DFT results

r²SCAN+rVV10 predicts that a (110) superlattice of perovskite SrTiO3 and SrHfO3 (2 and 2 cation planes in turn, stress-free, space group Pc) (remark: not checked against measurements) has a maximum O displacement from the ideal position of 0.41 Å. r²SCAN+rVV10 gives (Ga + V)-doped rutile TiO₂ (16-f.u. cell, Ti sites substituted with 1 Ga and 1 V) (most stable configuration found, cell and ions fully relaxed, Cm symmetry) (remark: not checked against measurements) a maximum O displacement from the ideal position of 0.10 Å.